compound & symmetry & case & method & remark & calculated electronic band gap [eV] & experiment \\
\hline
Zr$_3$SSe$_5$ & P3m1 & pressurized to 4 GPa & evGW@r2SCAN & - & 0.62 & - \\
AlIrTiMg & F$\bar{4}$3m & +2.4% (001) biaxial strain & r2SCAN0 & - & 2.29 & - \\
HfW4VN6 & P3m1 & - & HSE06 hybrid DFT & not the ground state; doubtful & 0.00 & - \\
rutile germanium dioxide & P4$_2$/mnm & - & DFT-LDA & - & 1.73 & band gap 4.68 eV (rutile) \\